compound, space group, theory, average distance from the Co site to its 10 nearest neighbors [Å]
IrCoNi2Si4, Pm, DFT-PBEsol, 2.488
Pt2Co2GeSi3, Pm, DFT-PBEsol, 2.539
ZrCoGe2Si2, C2, DFT-PBEsol, 2.731
PtCoGeSi, Pm, DFT-PBEsol, 2.538
Pt2PdCoSi4, Pm, DFT-PBEsol, 2.545
CoPdGeSi, Pm, DFT (LDA), 2.510